First-principles data

Q: What does PET-MAD-S 1.6 (machine-learned potential) give for TeSe2 (space group C2, #5) (remark: doubtful: it includes the strain energy of another functional's geometry)?
A: The enthalpy of formation is 0.00 eV per atom.

Q: What does AM05 give for BaPtF6 (space group R-3m)?
A: The enthalpy of formation is -2.36 eV per atom.

Q: What does PBEsol give for Pb2Si (space group P3m1, #156)?
A: The enthalpy of formation is 0.44 eV per atom.

Q: What does HSE06 give for LaPtSiN (space group P4/nmm, #129)?
A: The enthalpy of formation is -1.34 eV per atom.

Q: What does PBEsol give for TaCu (space group Cmcm, #63)?
A: The enthalpy of formation is 0.10 eV per atom.

Task: estimate the r2SCAN result for LuWF6 (space group Fm-3m).
Answer: enthalpy of formation -3.00 eV per atom

Task: estimate the rev-vdW-DF2 result for Ta2B (space group R3m) (remark: doubtful: it includes the strain energy of another functional's geometry).
Answer: enthalpy of formation -0.31 eV per atom

Q: What does optPBE-vdW give for GaPbS (space group R-3m)?
A: The enthalpy of formation is -0.37 eV per atom.

Q: What does rVV10 give for CaPb3Te2Br4 (space group Pm, #6)?
A: The enthalpy of formation is -1.16 eV per atom.

Task: estimate the r2SCAN+rVV10 result for SrCu2P (space group I-4m2, #119) (remark: doubtful: it includes the strain energy of another functional's geometry).
Answer: enthalpy of formation -0.46 eV per atom

Q: What does r2SCAN give for BaVF6 (space group R-3m, #166)?
A: The enthalpy of formation is -3.63 eV per atom.

Q: What does HSE06 give for Rb2AuCuSe2 (space group C2/m, #12) (remark: doubtful: it includes the strain energy of another functional's geometry)?
A: The enthalpy of formation is -0.85 eV per atom.

Q: What does HSE06 give for TaAlAg4 (space group F-43m, #216)?
A: The enthalpy of formation is 0.59 eV per atom.

Task: estimate the vdW-DF-C09 result for Cs6Au4BrCl (space group I4/mmm).
Answer: enthalpy of formation -0.98 eV per atom

Q: What does r2SCAN give for MgCd2Zn2Se5 (space group Imm2, #44)?
A: The enthalpy of formation is -0.92 eV per atom.

Task: estimate the HSE06 result for RbAsCl3F (space group P1, #1).
Answer: enthalpy of formation -1.53 eV per atom

Task: estimate the HSE06 result for Be3ZnCd2S4Se2 (space group P1, #1).
Answer: enthalpy of formation -0.94 eV per atom

Q: What does PET-MAD-S 1.6 (machine-learned potential) give for Ti2Pt2GeSn (space group R3m)?
A: The enthalpy of formation is -0.94 eV per atom.

Task: estimate the PBEsol result for Cd4S3Se (space group I4/mmm, #139).
Answer: enthalpy of formation -0.53 eV per atom

Q: What does rSCAN give for NaAlS2 (space group P-3m1, #164)?
A: The enthalpy of formation is -1.39 eV per atom.

Q: What does MS0 give for Ag2Al2STeSe2 (space group C2, #5)?
A: The enthalpy of formation is -0.64 eV per atom.

Task: estimate the r2SCAN+D3(BJ) result for Cs3AuI2 (space group I4/mmm).
Answer: enthalpy of formation -1.38 eV per atom

Task: estimate the optB86b-vdW result for eta-AuSn4 (space group Ccce, #68).
Answer: enthalpy of formation -0.13 eV per atom
Measurements on AuSn4 (phase not stated) find a formation enthalpy of -9.25 kcal/mol (298.15 K).

Task: estimate the PET-MAD-S 1.6+D3(BJ) (machine-learned potential) result for MgIn2GeN4 (space group I-42m, #121).
Answer: enthalpy of formation -0.45 eV per atom

Task: estimate the rSCAN result for AlAsSiSe (space group P3m1, #156) (remark: doubtful: it includes the strain energy of another functional's geometry).
Answer: enthalpy of formation -0.49 eV per atom

Q: What does PBEsol give for Sr2Ca2Pb2P2BiSb (space group Cm, #8)?
A: The enthalpy of formation is -0.67 eV per atom.

Task: estimate the LDA result for In5GaSb6 (space group P3m1, #156) (remark: doubtful: it includes the strain energy of another functional's geometry).
Answer: enthalpy of formation -0.08 eV per atom

Q: What does r2SCAN give for IrAuCu2 (space group R3m, #160)?
A: The enthalpy of formation is 0.15 eV per atom.

Task: estimate the MS2 result for Li2CdGeS2Se2 (space group C2, #5) (remark: doubtful: it includes the strain energy of another functional's geometry).
Answer: enthalpy of formation -0.87 eV per atom

Task: estimate the RPA@r2SCAN result for TaNiGa (space group P-6m2).
Answer: enthalpy of formation -0.33 eV per atom

Q: What does rSCAN give for ScSeCl (space group F-43m, #216)?
A: The enthalpy of formation is -1.86 eV per atom.

Q: What does MS0 give for NaLiSn2Cl6 (space group R3, #146)?
A: The enthalpy of formation is -1.38 eV per atom.